## decomposition of *(CH3)2NNH2 to *N(CH3)2 and *NH2 on NH-modified Mo(110) (NH coverage 10.7 nm⁻²), 1.12 nm² cell
RPBE//rev-vdW-DF2 results
remark: it binds differently on the clean surface; further bonds break past the saddle
energy of the transition state less that on the clean surface, both relative to the gas: 1.50 eV

## the reaction HCOOH* → COOH* + H* on Rh(111) precovered with 2.5 Me-amd per nm², 1.57 nm² cell, Me-amd: N,N'-dimethylacetamidinate
RPBE//rev-vdW-DF2 results
remark: the barrier may be too high, as the path starts above the reactants' lowest state; the clean surface's value is doubtful; the clean surface's cell may differ in width
energy of the transition state less that on the clean surface, both relative to the gas: 0.18 eV

## reaction Ir(EtCp)(chd)* → Ir(chd)* + (EtCp)* on Ir(111) precovered with 7.4 O per nm², 1.61 nm² cell, chd: 1,3-cyclohexadiene
r2SCAN+rVV10//rev-vdW-DF2 results
remark: the same calculation in rev-vdW-DF2 missed its lab check on clean surfaces' barriers; only an estimate, as no saddle converged; it binds differently on the clean surface; the clean surface's value is doubtful
energy of the transition state less that on the clean surface, both relative to the gas: 0.45 eV

## reaction N2O* → NO* + N* on Ru(0001) precovered with 1.3 DMBD per nm², 1.59 nm² cell, dmbd: 2,3-dimethylbutadiene
rev-vdW-DF2 results
remark: this method missed its lab check on clean surfaces' barriers; the clean surface's value is doubtful; the clean surface's cell may differ in width
energy of the transition state less that on the clean surface, both relative to the gas: -0.18 eV